First-principles data

crystal & system & functional & remark & formation energy of the added O (relative to O2 at 0 K, uncorrected) [eV] \\
\hline
a shorted capacitor of polar (Pca21) Hf0.5Zr0.5O2 (111) between Ru(0001) electrodes & 6 cation planes thick, ordered alloy, hcp Ru strained to fit the film, abrupt single-domain model, polarization counted from cubic fluorite, polarized from bottom to top, with one added O atom in the bottom electrode, one per 45 Å², neutral cell & PBEsol on r²SCAN+rVV10 geometries & not checked against measurements & 0.43 \\